DFT results

CuCd$_{2}$AlSe$_{2}$S$_{2}$ (space group Cm, No. 8) | derived from AMSET without the carriers' screening of phonons (r2SCAN's bands fitted to HSE06's, with spin-orbit coupling), and from the phonons' Boltzmann equation (r2SCAN+rVV10) | n-type zT_max at 600 K with κ$_{lat}$ extrapolated from 300 K 0.2